Simulation summary

r2SCAN+rVV10//rev-vdW-DF2 run on reaction Mo(C6H6)2* → Mo(cyclo[CCHCHCHCHCH])(C6H6)* + H* on Si-terminated tetragonal MoSi2(112) precovered with 1.2 C6H6 per nm², surface cell area 1.65 nm² (remark: the same calculation in rev-vdW-DF2 missed its lab check on clean surfaces' barriers) finished: Ea,app (from the gas-phase reactant) = 0.04 eV
rev-vdW-DF2 run on the reaction HCOOH* → HCOO* + H* on Rh(111) precovered with 1.3 (Cp) per nm², 1.57 nm² cell (remark: this method missed its lab check on clean surfaces' barriers; any barrier to entering the layer is left out) finished: Ea,app (from the gas-phase reactant) = -0.45 eV
r2SCAN+rVV10//rev-vdW-DF2 run on Ti(CH3)Cl3* → TiCl3* + CH3* on Al-terminated Al3Ti(110) with 7.1 CH3 nm⁻² preadsorbed, surface cell area 1.4 nm² (remark: the same calculation in rev-vdW-DF2 missed its lab check on clean surfaces' barriers; the layer has a lower arrangement that the search missed; the saddle has no imaginary mode on a rigid slab; the program warned about an electronic state; the search may have missed a lower arrangement of the layer; the layer is metastable; a lower path may have been missed) finished: Ea,app (from the gas-phase reactant) = 0.85 eV
RPBE//rev-vdW-DF2 run on dissociation of adsorbed CH3CH2OH to adsorbed CH2CH2OH and H on Mo(110) with 2.3 preadsorbed acetylacetonate ligands per nm², 1.75 nm² cell, acac: acetylacetonate (remark: the layer has a lower arrangement that the search missed; any barrier to entering the layer is left out) finished: Ea,app (from the gas-phase reactant) = 1.38 eV
optB88-vdW//rev-vdW-DF2 run on reaction Ru(cymene)(tmm)* → Ru(tmm)* + cymene* on Ru(0001) precovered with 10.1 H per nm², 1.59 nm² cell, cymene: p-cymene, tmm: trimethylenemethane (remark: the same calculation in rev-vdW-DF2 missed its lab check on clean surfaces' barriers; the search may have missed a lower arrangement of the layer; any barrier to entering the layer is left out; DFT didn't follow the whole path) finished: Ea,app (from the gas-phase reactant) = -0.27 eV
rev-vdW-DF2 run on bond-breaking step HCHO* → CH2* + oxygen adatom on iridium (111) with a preadsorbed PF3 density of 2.9 nm⁻², surface cell area 1.03 nm² (remark: this method missed its lab check on clean surfaces' barriers; any barrier to entering the layer is left out) finished: Ea,app (from the gas-phase reactant) = -0.04 eV
rev-vdW-DF2 run on HCl* → Cl* + H* on mixed Al/Co-terminated CoAl(110), Cl-precovered at 7.7 per nm², surface cell area 0.91 nm² (remark: this method missed its lab check on clean surfaces' barriers; any barrier to entering the layer is left out; the saddle is mainly another motion than the bond's breaking) finished: Ea,app (from the gas-phase reactant) = 0.10 eV
r2SCAN+rVV10//rev-vdW-DF2 run on Co(CO)4* ⟶ Co(CO)3* + CO* on Co/Si-terminated CoSi(100) with an H areal density of 12.8 atoms per nm², surface cell area 1.17 nm² (remark: the same calculation in rev-vdW-DF2 missed its lab check on clean surfaces' barriers; the slab's lower magnetic state isn't used; further bonds break past the saddle) finished: Ea,app (from the gas-phase reactant) = -1.09 eV